Crystal & System & Theory & Remark & E(capacitor) − E(same capacitor, polar film) [meV per formula unit] \\
\hline
shorted capacitor of tetragonal (P42/nmc) Hf0.5Zr0.5O2 (100) between O-ended IrO2(100) electrodes & 8 cation planes thick, ordered alloy, clamped to the polar phase's lattice, pseudocubic indices, fourfold axis in the plane along the polar phase's long axis, rutile IrO2 strained to fit the film, abrupt single-domain model & PBEsol with a finer k-mesh on r2SCAN+rVV10 geometries & not checked against measurements; an electrode reconstructed; the reference film became distorted at an interface & -16 \\